{"formula": "hydroxylated (101) surface of α-cristobalite SiO2, 4.9 OH nm⁻², all single silanols", "case": "reaction O-Cu(acac)* + N2H4 → O-Cu(NHNH2)* + Hacac (co-reactant's ligand exchange; following O-H* + Cu(acac)2 → O-Cu(acac)* + Hacac; the grafted Cu is bonded to one O of the surface), 1.63 nm² cell", "xc": "transition-state theory on r2SCAN+rVV10", "remark": "this method missed its lab check on barriers; the products lie above the transition state", "log10 of the gas-surface reaction rate in s⁻¹ per free site at a reactant gas pressure of 1 Torr and 400 °C": 0.2, "log10 k (s⁻¹) for barrier crossing from the adsorbed state, 100 °C": -7.5, "log10 k (s⁻¹) for barrier crossing from the adsorbed state, 200 °C": -3.2, "log10 k (s⁻¹) for barrier crossing from the adsorbed state, 300 °C": -0.3, "log10 k (s⁻¹) for barrier crossing from the adsorbed state, 400 °C": 1.7}